Computed values

Formula, Case, Functional, Remark, Result
"the aqueous cleavage of the Si-O bond of SiF-O at a corner of the cube Si8O12, whose other corners bear H (a cluster model of SiO2) by water", "3 further explicit waters, in pure water, associative path", ωB97M-V/SMD//B3LYP-D4, "this method missed its lab check; in ωB97M-V/SMD it lies below a neighboring minimum, so is no barrier from that side", "ΔG of TS2 vs. separated reactants (H transfer, 25 °C) 22.2 kJ/mol"
hydrolysis of the Si–N bond in the silicon nitride cluster model Si(OH)3-NH2 by water in aqueous solution, associative reaction in pure water with 6 more waters included explicitly, ωB97M-V/C-PCM//B3LYP-D4, "this method missed its lab check; in ωB97M-V/SMD it lies below a neighboring minimum, so is no barrier from that side", "ΔG of TS2 vs. separated reactants (H transfer, 25 °C) 47.9 kJ/mol; Gibbs free energy of TS3 (2 H transfers) relative to the separated reactants at 25 °C 48.2 kJ/mol"
Ge-Sn bond oxidation in an aqueous medium with H2O2 as the oxidizing agent (GeSn represented by a Ge(OH)3-SnH3 cluster), "reactants plus 3 explicit H2O, etchant conc. 1 M, multistep oxidative route", ωB97M-V/SMD//B3LYP-D4, "this method missed its lab check; probably too high, as this functional overestimates saddles with a long O-O bond", "Gibbs energy of the second transition state relative to the separated reactants (Sn-O forms, Ge-Sn breaks, O-O breaks and 2 H transfers, 25 °C) 129.2 kJ/mol"
aqueous oxidation of the Si-C bond of SiF3-CH3 (a cluster model of a low-k organosilicate) by peracetic acid, "reactants plus 3 explicit H2O, etchant conc. 1 M, multistep oxidative route", ωB97M-V/SMD//B3LYP-D4, "this method missed its lab check; probably too high, as this functional overestimates saddles with a long O-O bond", "Gibbs energy of the second transition state relative to the separated reactants (C-O forms, Si-C breaks and O-O breaks, 25 °C) 138.8 kJ/mol"
the aqueous cleavage of the Si-N bond of Si(CH3)3-NHSiH3 (a cluster model of SiCN) by acid hydrolysis with H3O⁺, "3 further explicit waters, etchant at 1 mol/L, associative path", r2SCAN-D4/SMD//B3LYP-D4, "this method missed its lab check; in ωB97M-V/SMD it lies below a neighboring minimum, so is no barrier from that side", Gibbs free energy of TS2 (Si–N bond cleavage) relative to the separated reactants at 25 °C 31.1 kJ/mol
attack of aqueous HO2⁻ on the Si model cluster SiH2(SiH3)-SiH3 that splits the Si–Si bond while preserving the anion's O–O linkage, "associative pathway, 3 additional explicit waters, etchant concentration 1 mol/L", PBE0-D3(BJ)/SMD//B3LYP-D4, "this method missed its lab check; no saddle was found, so a constrained structure stands in for it", free energy of the second transition state (Si–Si bond breaking) with respect to the isolated reactants at 25 °C 73.8 kJ/mol
aqueous cleavage of the Si-Si bond of Si(BH3⁻)(SiH3)(OH)-SiH3 (a cluster model of silicon with boron) by HF, "direct reaction in 1 M etchant without forming an adduct, 3 extra explicit solvent waters", DLPNO-CCSD(T)/CBS//B3LYP-D4 plus ωB97M-V/SMD solvation, "this method missed its lab check; in ωB97M-V/SMD it lies below a neighboring minimum, so is no barrier from that side", ΔG(separated reactants → TS2) at 25 °C with 2 H transfers in TS2 70.8 kJ/mol
aqueous cleavage of the Si-O bond of SiF2-O in the ring SiF2O(SiH2O)4 (a cluster model of SiO2) by water (helped by H3PO4), "associative pathway, 3 additional explicit waters, etchant concentration 1 mol/L", PBE0-D3(BJ)/SMD//B3LYP-D4, "this method missed its lab check; in ωB97M-V/SMD it lies below a neighboring minimum, so is no barrier from that side", "ΔG of TS2 vs. separated reactants (H transfer, 25 °C) 37.6 kJ/mol"
reaction of aqueous HF plus H3O⁺ that breaks the Zr–N bond in a Zr(OH)3-NHZr(OH)3 cluster representing the oxidized surface of zirconium nitride, "via initial addition of the incoming ligand to the metal, 1 M etchant as a preformed complex, 3 added explicit waters", ωB97M-V/SMD//B3LYP-D4, "this method missed its lab check; no saddle was found, so a constrained structure stands in for it; includes the metal's uptake of water; the metal may hold too few waters; forms with a further bridge, which can be much lower, were left out", Gibbs free energy of TS2 (Zr–N bond cleavage) relative to the separated reactants at 25 °C -169.2 kJ/mol
the aqueous cleavage of the Si-N bond of Si(NH2)3-NHSi(NH2)3 (a cluster model of silicon nitride) by water (helped by H3PO4), "3 further explicit waters, etchant at 1 mol/L, associative path", ωB97M-V/C-PCM//B3LYP-D4, "this method missed its lab check; in ωB97M-V/SMD it lies below a neighboring minimum, so is no barrier from that side", "ΔG of TS2 vs. separated reactants (H transfer, 25 °C) -12.2 kJ/mol"
aqueous-phase reaction of Si(OCH2CH3)3-OCH2CH3 with water that breaks the Si–O bond, associative reaction in pure water with 3 more waters included explicitly, ωB97M-V/SMD//B3LYP-D4, "this method missed its lab check; in ωB97M-V/SMD it lies below a neighboring minimum, so is no barrier from that side", ΔG(separated reactants → TS2) at 25 °C with 2 H transfers in TS2 96.3 kJ/mol; free-energy change from the separated reactants to the third transition state at 25 °C (breaking of the Si-O bond and transfer of 2 H) 96.9 kJ/mol
aqueous-phase reaction of HF2⁻ with Ge(GeH3)F2-GeH3 (Ge cluster model) that breaks the Ge-Ge bond, "associative pathway, 3 additional explicit waters, etchant concentration 1 mol/L", ωB97M-V/C-PCM//B3LYP-D4, this method missed its lab check; the vibrations don't confirm a saddle, "Gibbs energy of the second transition state relative to the separated reactants (Ge-F forms, Ge-Ge breaks and H transfer, 25 °C) 121.9 kJ/mol"
"the aqueous oxidation of the Si-Si bond of SiHF-Si on an edge of a ten-atom cage cut from silicon and capped with H, as on a (100) face (a cluster model of silicon) by peracetic acid", "3 further explicit waters, etchant at 1 mol/L, multistep oxidation", ωB97M-V/C-PCM//B3LYP-D4, this method missed its lab check; a structure keeps a stray imaginary mode, "ΔG(isolated reactants → TS2) at 25 °C (Si-O formation, Si-Si and O-O cleavage and 2 H transfers in TS2) 86.8 kJ/mol"
HF-induced splitting of Si(OH)2F-OSiH3 (SiO2 model cluster) at its Si–O bond under aqueous conditions, "associative pathway, 3 additional explicit waters, etchant concentration 1 mol/L", ωB97M-V/SMD//B3LYP-D4, "this method missed its lab check; in ωB97M-V/SMD it lies below a neighboring minimum, so is no barrier from that side", "ΔG of TS2 vs. separated reactants (H transfer, 25 °C) 33.0 kJ/mol"
hydrolysis of the Si–Br bond in SiH2(SiH3)–Br (a cluster model of halogen-etched silicon) in aqueous solution, associative reaction in pure water with 3 more waters included explicitly, DLPNO-CCSD(T)/CBS//B3LYP-D4 plus ωB97M-V/SMD solvation, "this method missed its lab check; in ωB97M-V/SMD it lies below a neighboring minimum, so is no barrier from that side", free energy of the second transition state (Si–Br bond breaking and hydrogen transfer) with respect to the isolated reactants at 25 °C 23.0 kJ/mol
HF-induced splitting of Ge(OH)2F-OGe(OH)3 (GeO2 model cluster) at its Ge–O bond under aqueous conditions, "associative pathway, 3 additional explicit waters, etchant concentration 1 mol/L", ωB97M-V/C-PCM//B3LYP-D4, "this method missed its lab check; in ωB97M-V/SMD it lies below a neighboring minimum, so is no barrier from that side", "ΔG of TS2 vs. separated reactants (H transfer, 25 °C) 0.6 kJ/mol; Gibbs free energy of the fourth transition state (H transfer) relative to the separated reactants at 25 °C 9.0 kJ/mol; G(TS5) − G(separated reactants) for H transfer at 25 °C 11.7 kJ/mol"
HCl-induced splitting of SiF3-OSi(OH)3 (SiO2 model cluster) at its Si–O bond under aqueous conditions, "reactants plus 3 explicit H2O, preformed etchant complex conc. 1 M, associative mechanism", PBE0-D3(BJ)/SMD//B3LYP-D4, "this method missed its lab check; in ωB97M-V/SMD it lies below a neighboring minimum, so is no barrier from that side", "ΔG of TS2 vs. separated reactants (H transfer, 25 °C) 58.6 kJ/mol"
aqueous cleavage of the Si-Si bond of SiF-Si under the dimer of a nine-atom cage cut from Si(100) and capped with H (a cluster model of silicon) by F⁻, "associative pathway, 3 additional explicit waters, etchant concentration 1 mol/L", LC-ωPBE-D3(BJ)/SMD//B3LYP-D4, "this method missed its lab check; no saddle was found, so a constrained structure stands in for it", free energy of the second transition state (Si–Si bond breaking) with respect to the isolated reactants at 25 °C 81.0 kJ/mol; free-energy change at 25 °C on going from the isolated reactants to the third transition state (formation of the Si-O bond) 95.9 kJ/mol
H2PO4⁻-assisted Si–O hydrolysis step in the aqueous etching of SiO2 (modeled by the SiF3-OSi(OH)3 cluster), "associative pathway, 3 additional explicit waters, etchant concentration 1 mol/L", ωB97M-V/C-PCM//B3LYP-D4, "this method missed its lab check; in ωB97M-V/SMD it lies below a neighboring minimum, so is no barrier from that side", "ΔG of TS2 vs. separated reactants (H transfer, 25 °C) -12.6 kJ/mol; G(TS3, H transfer) − G(isolated reactants) at 25 °C 19.7 kJ/mol"
the aqueous cleavage of the Si-Cl bond of Si(SiH3)3-Cl (a cluster model of silicon after a halogen's etch) by F⁻, "2 further explicit waters, etchant at 1 mol/L, associative path", DLPNO-CCSD(T)/CBS//B3LYP-D4 plus ωB97M-V/SMD solvation, "this method missed its lab check; no saddle was found, so a constrained structure stands in for it", Gibbs free energy of TS2 (Si–Cl bond cleavage) relative to the separated reactants at 25 °C 4.9 kJ/mol
the aqueous cleavage of the Ga-P bond of Ga(OH)2(H2O)-PH2 (a cluster model of GaP) by water, "3 further explicit waters, in pure water, hydrolysis", LC-ωPBE-D3(BJ)/SMD//B3LYP-D4, "this method missed its lab check; in ωB97M-V/SMD it lies below a neighboring minimum, so is no barrier from that side; includes the metal's uptake of water; the metal may hold too few waters", Gibbs free energy of TS2 (Ga–P bond cleavage) relative to the separated reactants at 25 °C 4.0 kJ/mol
"reaction Si(OSiH3)2(OH)-OSiH3 + HF + H3PO4 (aq, Si-O cleavage, SiO2 cluster model)", "reactants plus 3 explicit H2O, preformed etchant complex conc. 1 M, associative mechanism", PBE0-D3(BJ)/SMD//B3LYP-D4, "this method missed its lab check; in ωB97M-V/SMD it lies below a neighboring minimum, so is no barrier from that side", "ΔG of TS2 vs. separated reactants (H transfer, 25 °C) 40.8 kJ/mol"
the aqueous cleavage of the Si-O bond of Si(OSiH3)F2-OSiH3 (a cluster model of SiO2) by H2SO4, "3 further explicit waters, etchant at 1 mol/L, its parts already together, associative path", r2SCAN-D4/SMD//B3LYP-D4, "this method missed its lab check; in ωB97M-V/SMD it lies below a neighboring minimum, so is no barrier from that side", "ΔG of TS2 vs. separated reactants (H transfer, 25 °C) 62.4 kJ/mol; TS3 free energy vs. free reactants (H transfer with Si-O bond rupture, 25 °C) 64.7 kJ/mol"
the aqueous cleavage of the Si-O bond of Si(OSi(OH)3)(OH)2-OSi(OH)3 (a cluster model of SiO2) by HF2⁻, "3 further explicit waters, etchant at 1 mol/L, associative path", ωB97M-V/C-PCM//B3LYP-D4, "this method missed its lab check; in ωB97M-V/SMD it lies below a neighboring minimum, so is no barrier from that side", "ΔG of TS2 vs. separated reactants (H transfer, 25 °C) 15.5 kJ/mol"